{"compound": "bare Mo(110) versus amorphous SiO2 with 4.1 OH per nm²", "system": "initial uptake of pentakis(dimethylamido)tantalum with no inhibitor, precursor at 10 Pa", "method": "transition-state theory on optB88-vdW//r2SCAN+rVV10 (no better than guessing on published processes)", "remark": "r2SCAN+rVV10 missed its lab check on sticking probabilities; first steps on ideal surfaces, not a film's selectivity; one patch of a glass that a learned potential made; the slab has a lower form; this approach missed its lab check on selectivity; uptake on Mo(110) may be too high", "orders of magnitude by which uptake on Mo(110) is faster than on SiO2 at 150 °C": 0.0, "orders of magnitude by which uptake on Mo(110) is faster than on SiO2 at 250 °C": 0.0, "orders of magnitude by which uptake on Mo(110) is faster than on SiO2 at 350 °C": 0.0}
{"compound": "Al3Sc", "space_group": "Pm-3m", "system": "I_i migration, at rest I takes a site of Al and pushes that atom out, under 1 bar each of HI and H2, as if the solution stayed dilute and no compound formed", "method": "r2SCAN + harmonic transition-state theory", "remark": "not checked against measurements; the small cell strains the interstitial, raising its energy; the small cell strains the saddle, raising its energy", "log₁₀ of the permeability Φ (atoms m⁻¹ s⁻¹) at 100 °C": -77.6, "log₁₀ of the permeability Φ (atoms m⁻¹ s⁻¹) at 400 °C": -35.4, "log₁₀ of the permeability Φ (atoms m⁻¹ s⁻¹) at 800 °C": -15.8}
{"compound": "electron-attachment-induced cleavage of vapor-phase HfF3(NH3) into neutral HfF2(NH3) and the atomic fluorine anion", "method": "r2SCAN-D4//ωB97X-D3(BJ)", "remark": "not checked against measurements; the spin-orbit correction may lower a closed shell slightly too much", "thermodynamic threshold energy at 0 K [eV]": 3.60}
{"compound": "amorphous phase of MgSiO3", "system": "reaction Si-O + HF → Si-F + H-O of one molecule with one Si-O bond, at one 1.7 Å bond picked as typical, with the attacked Si bonded to 4 O, and the leaving O to 2 Si and 1 Mg at angles of 110° and 111° to the bond, before the molecule comes", "method": "r2SCAN+rVV10", "remark": "a learned potential made the glass", "attacked-Si Bader charge [e]": 3.22, "net Bader charge on the departing O [e]": -1.67}